First-principles data

Q: What does HSE06-D3(BJ)//r2SCAN+rVV10 with a ωB97M-V cluster correction give for the etch step (*O)3SiF + HCl(g) → (*O)2SiClF + *OH (HCl breaking the Si-O back bond) on α-quartz SiO2(10-10) surface with 7.6 vicinal Si-OH groups per nm² (simulation cell of 1.31 nm²) (remark: r2SCAN+rVV10 missed its lab check on barriers)?
A: The activation barrier relative to the adsorbed reactants is 2.17 eV, the transition-state energy relative to the separated reactants is 1.67 eV and the backward barrier is 1.42 eV.

Task: estimate the HSE06-D3(BJ)//r2SCAN+rVV10 with a ωB97M-V cluster correction result for the etch step (*Si)(*SiH)2SiI + HI(g) → (*SiH)2SiI2 + *SiH (HI breaking the Si-Si back bond) on hydrogen-terminated silicon (110) with one Si-H bond per top-layer atom (simulation cell of 1.25 nm²) (remark: r2SCAN+rVV10 missed its lab check on barriers).
Answer: activation barrier relative to the adsorbed reactants 2.86 eV, transition-state energy relative to the separated reactants 2.64 eV, backward barrier 3.03 eV and overall energy barrier (largest rise from any state to a later one) 2.86 eV

Task: estimate the HSE06-D3(BJ)//r2SCAN+rVV10 result for the reaction GeH3Cl(g) → GeH3* + Cl* (dissociative adsorption) at the two atoms of one dimer (bare Ge and bare Ge) on otherwise H-passivated Ge(001)-2×1 surface (A = 2.56 nm² per surface cell) (remark: r2SCAN+rVV10 missed its lab check on barriers).
Answer: activation barrier relative to the adsorbed state 0.49 eV, transition-state energy relative to the separated reactants -0.27 eV, reverse activation barrier E_a(rev) 1.88 eV and overall energy barrier (largest rise from any state to a later one) 0.49 eV

Q: What does HSE06-D3(BJ)//r2SCAN+rVV10 give for the etch step (*N)2(*NH)SiF + H2O(g) → (*N)2SiF(OH)···*NH2 (H2O adding across the Si-N back bond (to *NH)) on non-crystalline Si3N4 with surface concentrations [NH2] = 4.3 nm⁻² and [NH] = 4.3 nm⁻² (at the Si initially bonded to F (1.61 Å) and three N (1.70, 1.78 and 1.82 Å), 1.16 nm² cell) (remark: r2SCAN+rVV10 missed its lab check on barriers; its edge-sharing tetrahedra may be unusually reactive; one patch of a glass that a learned potential made; one site of one small amorphous model; the surface is metastable, as it has a lower form)?
A: The activation barrier relative to the adsorbed reactants is 2.34 eV and the transition-state energy relative to the separated reactants is 1.67 eV.